{"formula": "CaLaCo₄As₄", "sg": "P4/mmm, no. 123", "xc": "DFT (PBEsol)", "bulk modulus [GPa]": 106}